First-principles data

According to r2SCAN, a (100)-oriented beta-Mo2N surface has a work function Φ of 3.96 eV. When Mo2N (phase not stated) is measured, the work function is 5.33 eV.
According to r2SCAN, a (11-22)-oriented TaP surface (P-6m2) has a work function Φ of 3.93 eV.
At the r2SCAN level, a (11-23)-oriented W3C surface (R-3c) shows a work function Φ of 4.89 eV.
According to r2SCAN, a (10-11)-oriented InRu3Sc2 surface (P-3m1) has a work function Φ of 3.82 eV.
At the r2SCAN level, a (30-31)-oriented Ag2Mg3Ba surface (P6/mmm) shows a work function Φ of 3.13 eV.
At the r2SCAN level, a (211)-oriented Co3Ge3Si4 surface (Im-3m) (non-spin-polarized) shows a work function Φ of 4.76 eV.
According to r2SCAN, the (131) surface of Sc4Zr2SiS5 (C2/m) has a work function Φ of 3.00 eV.
At the r2SCAN+rVV10 level, a (110)-oriented MoW5 surface (Cmmm) shows a work function Φ of 4.09 eV.
According to r2SCAN, a (001)-oriented CoFe2As2P4 surface (P-1) (non-spin-polarized) has a work function Φ of 5.07 eV.
According to r2SCAN, a (013)-oriented CoVScB6 surface (Pmma) (non-spin-polarized) has a work function Φ of 4.54 eV.
At the r2SCAN level, the (10-10) surface of Nb4CAs3 (P63/mmc) shows a work function Φ of 4.57 eV.
According to r2SCAN, a (010)-oriented AgRa surface (Cmcm) has a work function Φ of 2.17 eV.